DFT results

## monoclinic calcium zinc germanide (Ca<sub>3</sub>Zn<sub>2</sub>Ge<sub>4</sub>) (space group C2/m)
WC results
density of states within about 0.2 eV of the Fermi level: 0.207 states/eV per atom

## tetragonal intermetallic Nb<sub>8</sub>Au (space group I4/mmm)
PBEsol results
density of states within about 0.2 eV of the Fermi level: 0.858 states/eV per atom
shear modulus (Hill average): 53.41 GPa
Young's modulus (Hill average): 146.5 GPa
elastic constant C11: 262.8 GPa
elastic constant C12: 166.3 GPa
elastic constant C13: 144.9 GPa

## orthorhombic intermetallic Au<sub>2</sub>GaSn<sub>2</sub>(010) (space group Cmc2<sub>1</sub>), 13.0 Å film
MGGAC results
density of states within about 0.2 eV of the Fermi level: 0.300 states/eV per atom

## tetragonal intermetallic Mg<sub>3</sub>La<sub>4</sub>Sc(110) (space group P4/mmm), 5.5 Å film
PBEsol results
density of states within about 0.2 eV of the Fermi level: 1.688 states/eV per atom

## NiAgCu2 (space group R-3m), (11-20) surface, 3.9 Å film
LDA results
density of states within about 0.2 eV of the Fermi level: 0.719 states/eV per atom
spin polarisation near the Fermi level: -44.32 %
largest spin moment on one atom: 0.579 μB

## monoclinic titanium selenide (Ti<sub>2</sub>Se<sub>3</sub>) (space group P2<sub>1</sub>/m), (010) surface, 8.8 Å film
r²SCAN results
density of states within about 0.2 eV of the Fermi level: 0.516 states/eV per atom

## tetragonal intermetallic La<sub>5</sub>In<sub>3</sub>(101) (space group I4/mcm), 5.5 Å film
HSE06 results
density of states within about 0.2 eV of the Fermi level: 0.766 states/eV per atom

## rhombohedral zirconium vanadium selenide (Zr<sub>2</sub>VSe<sub>6</sub>) (space group R-3), sheet, 1 layer
r2SCAN+D3(BJ) results
remark: doubtful
density of states within about 0.2 eV of the Fermi level: 0.316 states/eV per atom

## rhombohedral intermetallic Mg<sub>4</sub>Pt<sub>2</sub>PdAu(10-10) (space group R-3m), 3.9 Å film
HSE06 results
remark: doubtful
density of states within about 0.2 eV of the Fermi level: 0.265 states/eV per atom

## monoclinic intermetallic Fe<sub>2</sub>Ir(110) (space group C2/m), 5.3 Å film
LDA results
density of states within about 0.2 eV of the Fermi level: 1.403 states/eV per atom
spin polarisation near the Fermi level: -27.37 %
largest spin moment on one atom: 3.092 μB

## Ni3In (space group P63/mmc), (10-10) surface, 13.7 Å film
BEEF-vdW results
density of states within about 0.2 eV of the Fermi level: 1.039 states/eV per atom
spin polarisation near the Fermi level: -42.97 %
largest spin moment on one atom: 0.373 μB

## tetragonal zirconium titanium vanadium nitride (Zr<sub>2</sub>Ti<sub>2</sub>VN<sub>5</sub>) (space group I4mm), (110) surface, 8.7 Å film
PBEsol results
density of states within about 0.2 eV of the Fermi level: 0.489 states/eV per atom

## tetragonal intermetallic LaYAgCu(110) (space group P4mm), 5.0 Å film
HSE06 results
density of states within about 0.2 eV of the Fermi level: 0.915 states/eV per atom

## intermetallic TiAuZn<sub>2</sub>, (110) film, about 9 Å thick, with Cd for the outermost Zn
vdW-DF2 results
density of states within about 0.2 eV of the Fermi level: 0.617 states/eV per atom

## rhombohedral intermetallic Nb<sub>2</sub>V<sub>3</sub>Mo<sub>2</sub> (space group R-3m)
PBEsol results
density of states within about 0.2 eV of the Fermi level: 1.162 states/eV per atom

## Sc2CoSiGe (space group C2/m), (010) surface, 7.8 Å film
PBEsol results
density of states within about 0.2 eV of the Fermi level: 0.966 states/eV per atom

## L12 VRh<sub>3</sub>(311), 6.8 Å film
HSE06 results
density of states within about 0.2 eV of the Fermi level: 0.618 states/eV per atom

## tetragonal ytterbium iron germanide (YbFe<sub>4</sub>Ge<sub>2</sub>) (space group P4<sub>2</sub>/mnm), (100) surface, 7.1 Å film
r²SCAN results
remark: 4f moments left out
density of states within about 0.2 eV of the Fermi level: 0.804 states/eV per atom
spin polarisation near the Fermi level: -35.94 %
largest spin moment on one atom: 2.712 μB

## tetragonal ytterbium nickel phosphide (YbNi<sub>4</sub>P<sub>2</sub>) (space group P4<sub>2</sub>/mnm), (001) surface, 3.5 Å film
r2SCAN+rVV10 results
density of states within about 0.2 eV of the Fermi level: 1.605 states/eV per atom

## HfCu2Si2 (space group I4/mmm), (100) surface, 3.7 Å film
LDA results
density of states within about 0.2 eV of the Fermi level: 0.717 states/eV per atom

## tetragonal vanadium germanide (V<sub>7</sub>Ge) (space group I4/mmm), (100) surface, 6.3 Å film
vdW-DF2 results
density of states within about 0.2 eV of the Fermi level: 1.622 states/eV per atom

## orthorhombic lanthanum scandium carbide (LaScC) (space group Pmmn)
HSE06 results
density of states within about 0.2 eV of the Fermi level: 0.530 states/eV per atom

## tetragonal intermetallic ZrBi (space group P4/nmm)
LDA results
density of states within about 0.2 eV of the Fermi level: 0.583 states/eV per atom
mean Fermi velocity: 5.026 10⁵ m/s

## hexagonal intermetallic Mg<sub>3</sub>Rh<sub>2</sub>NiIn<sub>3</sub>(10-10) (space group P-62m), 13.1 Å film
HSE06 results
remark: doubtful
density of states within about 0.2 eV of the Fermi level: 0.367 states/eV per atom